At the PET-OMAD-S (machine-learned potential) level, AsN3Pt2 [#4] (remark: doubtful: the cell and its end members may not have kept one structure) shows a ΔH_mix relative to PtN2 (Pa-3) and PtAs2 (Pa-3) of 318.0 meV per atom.